Simulation summary

crystal, system, method, mean bond length from Cu to the ligand's C [Å], number of hydrogen bonds donated to the outer waters, number of hydrogen bonds accepted from the outer waters
[Cu(CN)₃]2- in aqueous media, "trigonal planar, singlet, ligand bound by 3 C; ligand, in any protonation state: cyanide", B3LYP-D4/C-PCM with 12 explicit outer waters, 1.962, 0.00, 7